When a (10-10)-oriented surface of La2Al2I (P63/mmc) (terminated by Al2I over 4 La) is calculated with r2SCAN+rVV10, the direction-averaged surface stress (tensile positive) is 0.9 N/m.
When the (101) surface of SrAg2Ge2 (I4/mmm) (ending in half a plane of Sr over Ag) is calculated with r2SCAN, the direction-averaged surface stress (tensile positive) is 0.4 N/m.
When a (201)-oriented surface of Er2Pd2In (P4/mbm) (terminated by Pd over Er) is calculated with r2SCAN, the direction-averaged surface stress (tensile positive) is 0.9 N/m.
When the (100) surface of BaSr2GaO4F (I4/mcm) (ending in Sr over 2 O) is calculated with r2SCAN, the direction-averaged surface stress (tensile positive) is 0.3 N/m.
When a (010)-oriented surface of ordered Ga0.75Al0.25 (Cmmm) (terminated by a half-occupied layer of GaAl over 2 Ga) is calculated with r2SCAN, the direction-averaged surface stress (tensile positive) is 1.6 N/m.
When a (100)-oriented surface of YNiAl2 (Cmcm) (terminated by YNiAl2 over YNiAl2) is calculated with r2SCAN, the direction-averaged surface stress (tensile positive) is 1.9 N/m.
When a (100)-oriented surface of Sn2Se3 (Pnma) (terminated by Sn (out of SnSe) over Se (out of SnSe), Se, Sn (out of SnSe), Se (out of SnSe) and SnSe) is calculated with r2SCAN+rVV10, the direction-averaged surface stress (tensile positive) is 0.5 N/m.
When a (001)-oriented surface of PrHo3S6 (P21/m) (terminated by S over HoS) is calculated with r2SCAN (remark: 4f levels left out), the direction-averaged surface stress (tensile positive) is 0.7 N/m.